First-principles data

Compound & Functional & Remark & Result & lab value \\
\hline
ZnSnAs₂ (110) (I4̄2d) covered by ZnSe (110) (F4̄3m) & r2SCAN+rVV10 & - & interfacial separation energy per unit area 1.25 J m-2; minimum film–substrate interatomic distance 2.41 Å; potential energy step across the interfacial dipole layer 0.08 eV & - \\
HfSi₂–InAs (001) interface & r2SCAN meta-GGA & - & interface energy 0.18 J m-2 & - \\
film of Si (111) (Fd3̄m) on Ge (111) (Fd3̄m) & r2SCAN+rVV10 with HSE06 band edges & not checked against measurements & band offset VBM(film) − VBM(substrate) -0.97 eV; band offset CBM(film) − CBM(substrate) -0.53 eV & the interface of Ge with Si: valence band offset = 0.78 eV (in size, unstrained, derived from SiGe alloy core levels assumed as reference, spatially resolved EELS); the interface of Si with Ge: conduction band offset = 0.24 eV (in size, 298 K, n-Ge on p-Si heterojunction, capacitance-voltage) \\
Fm-3m CaF2(110) on Fddd Sc2Se3(001) & r2SCAN+rVV10 with HSE06 band edges & - & band offset VBM(film) − VBM(substrate) -5.19 eV; band offset CBM(film) − CBM(substrate) 3.05 eV & - \\
Im-3m Mo(100) on Fd-3m Lu2Ti2O7(100) & r2SCAN+rVV10 with HSE06 band edges & this method failed a lab check: a barrier's change between two metals on one substrate & Schottky barrier Φn 0.48 eV; Schottky barrier Φp 3.79 eV & - \\
amorphous SiO₂/largely crystalline HfO₂ with a layer of Yb oxide & r2SCAN with HSE06's opening & a learned potential made the glass; 4f levels left out & theoretical VBM-to-CBM gap of the slab 4.905 eV & - \\
interface between Rh (001) and CaO (001) (rock salt type) & r2SCAN+rVV10 with HSE06 band edges & - & Schottky barrier Φn 2.72 eV & - \\
P21/m Ta2Se3(10-1) on Immm Sr2PdO3(001) & r2SCAN+rVV10 with HSE06 band edges & this method failed a lab check: a barrier's change between two metals on one substrate & Schottky barrier Φn 1.12 eV; Schottky barrier Φp 0.91 eV & - \\
NbAs₂ (201̄) (C2/m) contact to CdTe (110) (F4̄3m) & r2SCAN+rVV10 with HSE06 band edges & this method failed a lab check: a barrier's change between two metals on one substrate & Schottky barrier Φn 0.29 eV; Schottky barrier Φp 1.00 eV & - \\
single-layer TiS₃/ZrSiSe & r2SCAN+rVV10 with HSE06 band edges & this method failed a lab check: a barrier's change between two contacts, against spectra & Schottky barrier Φn 0.367 eV; Schottky barrier Φp 0.748 eV & - \\
In₀.₀₆₂₅Al₀.₉₃₇₅As₀.₃₇₅P₀.₆₂₅/In₀.₃₇₅Ga₀.₆₂₅P interface on GaAs(001) & HSE06 + spin-orbit coupling & - & band offset CBM(second layer) − CBM(first layer) 0.314 eV; band offset VBM(first layer) − VBM(second layer) -0.271 eV; theoretical bandgap of the first layer 1.909 eV; theoretical bandgap of the second layer 1.951 eV & - \\
F-43m ZnTe(110) on I-43m Li3NbO4(110) & r2SCAN+rVV10 & - & work of separation (WoS) 0.43 J m-2; shortest distance across the interface 2.04 Å; dipole potential step across the interface 1.08 eV & - \\